B1 MgO, (110) slab, 15.0-Å-thick slab by PET-OMAD-S (machine-learned potential) -> surface energy 2.30 J m⁻²; vs experimental value: MgO (Fm-3m): mean surface energy = 1.2 J/m² (298 K)
orthorhombic Sc2InN3 (Immm), neutral In monovacancy, periodic cell with 30 atoms by DFT (PBE) (remark: doubtful: the moment doesn't fit the electron count, so bands are partly filled on this k-mesh) -> total spin moment ms of the cell 0.778 μ_B, maximum spin magnetic moment on a single atom 0.090 μ_B
rhombohedral AlBN2 (R3m), (11-20) slab, 7.2-Å-thick slab by HSE06@PBE -> calculated minimum direct band gap 3.545 eV
VSnS3Se (Cm) by PBE+D3(BJ) -> total magnetic moment per atom 0.12 μB per atom
trigonal TiCoSi (P31m), neutral Si monovacancy (next to 3 Co and 6 Ti), periodic cell with 27 atoms by DFT (PBE) -> average outward relaxation of the first-neighbor shell around the defect -0.112 Å, maximum atomic displacement in the host lattice 0.220 Å
orthorhombic ordered NbAs0.5P0.5 (Imm2), Te atom occupying a P lattice site, on 1 of 9 sublattice sites by DFT (PBE) -> a 3.415 Å, b-axis lattice constant 3.448 Å, c-axis length 11.66 Å, mean dopant–neighbour distance over the 6 closest atoms 2.704 Å, relative change in mean atomic volume 1.811 %
chalcopyrite AgGaSe2, (110) slab, 8.6-Å-thick slab by PBEsol+D3(BJ) (remark: doubtful: it includes the strain energy of another functional's geometry) -> surface energy 0.58 J m⁻²
hexagonal HfMnGe (P-62m), (10-10) slab, 5.7-Å-thick slab by DFT (PBEsol) -> surface energy 2.48 J m⁻²
WMo3S5Se3 (Pm), Cl substituting for Se (next to 3 Mo), 1 in 6 by PBE+D3(BJ) (remark: doubtful) -> total spin moment ms of the cell 0.217 μ_B, maximum spin magnetic moment on a single atom 0.048 μ_B
orthorhombic GaTeCl (Pnnm), 2D sheet, 2-layer by PET-OMat-S+D3(BJ) (machine-learned potential) -> cleaving energy 0.26 J m⁻²
hexagonal EuAg2Au3 (P6/mmm) by DFT (PBEsol) -> formation energy per atom -0.34 eV per atom
Li2PtF6 (P42/mnm), (001) surface, 18.3 Å film by PET-MAD-S 1.6 (machine-learned potential) -> surface energy 0.42 J m⁻²
tetragonal Y5Ir3 (P4/ncc) by LAK -> mean density of states in a window of roughly ±0.4 eV centred on EF 0.615 states/eV per atom
trigonal Al3AsSb2 (P3m1) by DFT (PBEsol) -> calculated largest spacing between adjacent energy levels near the Fermi level 0.254 eV, calculated energy separation between the highest filled and lowest empty states 0.254 eV
rhombohedral ordered ZnSe0.5Te0.5 (R3m), (11-20) slab, 4.2-Å-thick slab by DFT-LDA -> calculated energy band gap 2.53 eV; vs experimental value: bulk ZnSe0.5Te0.5 (alloy, F-43m): band gap = 2.3 eV
monoclinic Sb4SSe3I4 (Pm), P atom occupying a Se lattice site (site 2 of 3), on 1 of 6 sublattice sites by r2SCAN+D3(BJ) (remark: doubtful: it includes the strain energy of another functional's geometry) -> substitutional energy 1.86 eV